Within HSE06 (partly with r2SCAN force constants) + T-matrix and Boltzmann transport, Ti on In's site in ZnInGaO4 [R3m] (ordered model, charge +1, no free-carrier scattering, 1e20 defects/cm³, averaged over directions) (remark: the same calculation in r2SCAN missed its lab check on dopants that give free carriers; the defect's scattering is probably a little low; the change in the bonds probably reaches beyond the atoms calculated; the real, disordered material conducts heat much less well) is found to have a kL (T = 200 K) of 37.3 W m⁻¹ K⁻¹, a kL (T = 400 K) of 16.2 W m⁻¹ K⁻¹ and a kL (T = 600 K) of 10.4 W m⁻¹ K⁻¹.

Zn_Al in zinc-blende AlP (q = -1, n_def = 1 × 10²⁰ cm⁻³, no scattering by free carriers) was studied in HSE06 (partly with r2SCAN force constants) + T-matrix and Boltzmann transport (remark: the same calculation in r2SCAN missed its lab check on dopants that give free carriers; the defect's scattering is probably a little low), where its kL (T = 200 K) equals 80.9 W m⁻¹ K⁻¹, its kL (T = 400 K) equals 43.4 W m⁻¹ K⁻¹ and its kL (T = 600 K) equals 30.3 W m⁻¹ K⁻¹.

Y_Si in 4H-SiC (4H, Si(k) site, q = -1, defect concentration 1×10²⁰ cm⁻³, free-carrier scattering neglected, directionally averaged) was studied in HSE06 (partly with r2SCAN force constants) + T-matrix and Boltzmann transport (remark: the same calculation in r2SCAN missed its lab check on dopants that give free carriers; the defect's scattering is probably a little low; from a small supercell, whose images affect the defect strongly), where its kL (T = 200 K) equals 240 W m⁻¹ K⁻¹, its kL (T = 400 K) equals 127 W m⁻¹ K⁻¹ and its kL (T = 600 K) equals 90.3 W m⁻¹ K⁻¹.

Sb_Al in alpha-Al2O3 [R-3c, #167] (charge state -2, off-center Sb, free-carrier scattering neglected, defect concentration 1×10²⁰ cm⁻³, directionally averaged) was studied in HSE06 (partly with r2SCAN force constants) + T-matrix and Boltzmann transport (remark: the same calculation in r2SCAN missed its lab check on dopants that give free carriers; the defect's scattering is probably a little low; may not be converged in the phonon mesh; the change in the bonds probably reaches beyond the atoms calculated), where its kL (T = 200 K) equals 33.8 W m⁻¹ K⁻¹, its kL (T = 400 K) equals 17.6 W m⁻¹ K⁻¹ and its kL (T = 600 K) equals 12.7 W m⁻¹ K⁻¹.

Within r2SCAN + T-matrix and Boltzmann transport, Ca_Si in zinc-blende GeSi [F-43m, #216] (ordered approximant, charge state q = -2, with Ca off-centering, 1 x 10^20 defects per cm³, electron–phonon scattering not included) (remark: this method missed its lab check on dopants that give free carriers; the real, disordered material conducts heat much less well) is found to have a kL (T = 200 K) of 43.6 W m⁻¹ K⁻¹, a kL (T = 400 K) of 26.6 W m⁻¹ K⁻¹ and a kL (T = 600 K) of 20.6 W m⁻¹ K⁻¹.

Within PBEsol (partly with r2SCAN force constants) + T-matrix and Boltzmann transport, In_Al in aluminum antimonide (AlSb) [F-43m, #216] (electrically neutral, 1x10^20 defects/cc) (remark: the same calculation in r2SCAN missed its lab check) is found to have a kL (T = 200 K) of 34.1 W m⁻¹ K⁻¹, a kL (T = 400 K) of 18.2 W m⁻¹ K⁻¹ and a kL (T = 600 K) of 12.2 W m⁻¹ K⁻¹.

Within r2SCAN + T-matrix and Boltzmann transport, Mg_Be in wurtzite BeO [P63mc, #186] (neutral defects, 1 × 10²⁰ cm⁻³, directionally averaged) (remark: this method missed its lab check) is found to have a kL (T = 200 K) of 288 W m⁻¹ K⁻¹, a kL (T = 400 K) of 156 W m⁻¹ K⁻¹ and a kL (T = 600 K) of 105 W m⁻¹ K⁻¹.

Within PBEsol (partly with r2SCAN force constants) + T-matrix and Boltzmann transport, Mo_B in c-BP (q = -1, n_def = 1 × 10²⁰ cm⁻³, no scattering by free carriers) (remark: the same calculation in r2SCAN missed its lab check on dopants that give free carriers; from a small supercell, whose images affect the defect strongly) is found to have a kL (T = 200 K) of 201 W m⁻¹ K⁻¹, a kL (T = 400 K) of 107 W m⁻¹ K⁻¹ and a kL (T = 600 K) of 79.0 W m⁻¹ K⁻¹.

As_O in β-Ga2O3 [C2/m, #12] (threefold-coordinated O site with two tetrahedral Ga neighbors, +1 charge state, free-carrier scattering neglected, defect concentration 1×10²⁰ cm⁻³, directionally averaged) was studied in HSE06 (partly with r2SCAN force constants) + T-matrix and Boltzmann transport (remark: the same calculation in r2SCAN missed its lab check on dopants that give free carriers; the defect's scattering is probably a little low), where its kL (T = 200 K) equals 18.6 W m⁻¹ K⁻¹, its kL (T = 400 K) equals 9.60 W m⁻¹ K⁻¹ and its kL (T = 600 K) equals 6.65 W m⁻¹ K⁻¹.

O on As's site in cubic BAs [F-43m] (charge +1, O relaxed off the site, no free-carrier scattering, 1e20 defects/cm³) was studied in r2SCAN + T-matrix and Boltzmann transport (remark: this method missed its lab check on dopants that give free carriers), where its kL (T = 200 K) equals 137 W m⁻¹ K⁻¹, its kL (T = 400 K) equals 84.4 W m⁻¹ K⁻¹ and its kL (T = 600 K) equals 67.3 W m⁻¹ K⁻¹.

beta-Si3N4 (orientationally averaged) was studied in r2SCAN + Boltzmann transport (3- and 4-phonon and isotope scattering) (remark: this method missed its lab check; this method makes the pure crystal's conductivity far too high), where its kL (T = 200 K) equals 389 W m⁻¹ K⁻¹, its kL (T = 300 K) equals 205 W m⁻¹ K⁻¹, its kL (T = 400 K) equals 135 W m⁻¹ K⁻¹ and its kL (T = 600 K) equals 79.8 W m⁻¹ K⁻¹. Experimentally, it has a thermal conductivity of 30 W/(m K) (ceramic, hot-pressed, average of commercial grades).

Within r2SCAN + T-matrix and Boltzmann transport, Te_Si in Si-I (net charge +1, 1 unpaired e⁻, 1E20 defects/cc, free-carrier scattering omitted) (remark: this method missed its lab check on dopants that give free carriers; leaves out scattering by the defect's spin or reorientation; sensitive to a small gap between the defect's levels) is found to have a kL (T = 200 K) of 82.7 W m⁻¹ K⁻¹, a kL (T = 400 K) of 49.7 W m⁻¹ K⁻¹ and a kL (T = 600 K) of 36.5 W m⁻¹ K⁻¹.